Computed values

* diamond cubic Si (Fd-3m), As on Si's site next to S on Si's site, charge +1, atom: S with 3 Si at 2.27 to 2.28 Å, part of the defect: r2SCAN ΔSCF (remark: such values missed their lab check, which had only other elements; one k-point can split like atoms by about 0.3 eV) initial-state component of the S 2p XPS chemical shift, referenced to sulfur substituting for silicon in the 0 charge state -0.18 eV